Task: estimate the LAK on r²SCAN geometries result for an In atom (bonded to 5 O; 2.78 Å from the defect) at interstitial H (charge -1; as a hydroxyl; nearest metals Ga at 2.4 Å, In at 2.8 Å, In at 2.8 Å, Ga at 2.9 Å and Zn at 2.9 Å) in amorphous InGaZnO4 of low density (5.53 g/cm³) (remark: such values missed their lab check, which had only other elements; a learned potential made the glass; it may ionize in a larger cell; metals trap two of the electrons, and in HSE06 such forms are almost never as stable as charge +1; includes a lasting rearrangement of the glass).
Answer: nuclear quadrupole interaction constant C_Q(¹¹⁵In) -265 MHz